DFT results

DFT-r2SCAN run on monoclinic ordered PbZr0.5Ti0.5O3 (Cm) (remark: doubtful) finished: mean electron effective mass = 1.01 m_e